{"compound": "H interstitial defect in a low-density amorphous InGaZnO₄ network (4.75 g cm⁻³)", "system": "simulation cell of 168 atoms, sample ID 4", "method": "r2SCAN + transition-state theory", "remark": "a learned potential made the glass; the activation energy is too high, to judge by measurements", "log₁₀(D / cm² s⁻¹) in charge state +1 at 100 °C": -19.0, "log₁₀(D / cm² s⁻¹) in charge state +1 at 200 °C": -15.3, "log₁₀(D / cm² s⁻¹) in charge state +1 at 300 °C": -12.9, "log₁₀(D / cm² s⁻¹) in charge state +1 at 400 °C": -11.2}